DFT results

At the DFT (PBE) level, Sn3SiGe4 (P3m1) (+0.5% biaxial strain in the (0001) plane) shows a lattice constant a of 4.298 Å, a lattice constant c of 14.05 Å, a density of 4.984 g/cm³, a mean distance to the nearest neighbour of 2.592 Å, a shortest distance from Sn to its first shell of neighbours of 2.618 Å and a longest distance from Sn to its first shell of neighbours of 2.713 Å.